Hf6Ga2N (space group Fm-3m) / DFT-r2SCAN / cell volume per atom 18.2 Å3/atom
monoclinic Zn<sub>3</sub>BiI<sub>3</sub> (space group No. 6) / SevenNet-0 (machine-learned potential) / cell volume per atom 37.2 Å3/atom
orthorhombic Ti<sub>5</sub>Nb<sub>4</sub> (space group No. 69) / DFT-PBEsol / cell volume per atom 16.9 Å3/atom
monoclinic Hf<sub>4</sub>Ti<sub>8</sub>BiSb<sub>3</sub> (space group No. 8) / DFT-PBEsol / cell volume per atom 19.2 Å3/atom
orthorhombic NbPtPd<sub>4</sub> (space group No. 65) / PET-OMat-S (machine-learned potential) / cell volume per atom 15.7 Å3/atom
orthorhombic Pt<sub>4</sub>SeS<sub>3</sub>O<sub>16</sub> (space group No. 44) / DFT-HSE06 / cell volume per atom 11.7 Å3/atom
BaI4 (space group P-1) / DFT-r2SCAN / cell volume per atom 48.1 Å3/atom
tetragonal La<sub>3</sub>AuGa<sub>2</sub> (space group No. 123) / DFT-r2SCAN / cell volume per atom 26.8 Å3/atom